When C on O's site next to Mg on Hf's site in monoclinic HfO2 in P21/c (charge 0, spin 1, on the O site with 3 Hf at a mean 2.08 Å, about C1 symmetry, nucleus: O with 4 Hf at 2.10 to 2.28 Å, 2.59 Å from the atom with the most spin) is calculated with DD-PBE0 on HSE06 geometries (remark: the ground state is unsure), the ¹⁷O hyperfine coupling (Axx + Ayy + Azz)/3 is -13.3 MHz, the A_dip(¹⁷O) (A∥ = A_iso + 2A_dip) is -3.10 MHz, the CQ(¹⁷O) is -0.96 MHz and the net spin within the atom's Voronoi cell is 0.045 electrons.

We ran r2SCAN on HSE06 geometries on a Mg–Y defect pair (MgAl–YAl) in sapphire (Al2O3) (charge 0, spin 1/2, about C1 symmetry, nucleus: O with 4 Al at 1.86 to 1.99 Å, 2.55 Å from the atom with the most spin) (remark: in a test radical the isotropic part was over 25% off the all-electron value) and found that its ¹⁷O hyperfine coupling (Axx + Ayy + Azz)/3 is -9.20 MHz and its A_dip(¹⁷O) (A∥ = A_iso + 2A_dip) is -10.8 MHz.

When a Ta–O defect pair (Ta_Zr–O_i) in monoclinic O2Zr in P2_1/c (charge 0, spin 1/2, about C1 symmetry, nucleus: O with 1 O at 2.03 Å and 3 Zr at 2.10 to 2.21 Å, 2.03 Å from the atom with the most spin) is calculated with PBEsol on HSE06 geometries (remark: this charge is never the stable one), the ¹⁷O hyperfine coupling (Axx + Ayy + Azz)/3 is -33.8 MHz, the A_dip(¹⁷O) (A∥ = A_iso + 2A_dip) is -63.1 MHz, the CQ(¹⁷O) is -4.03 MHz and the net spin within the atom's Voronoi cell is 0.393 electrons.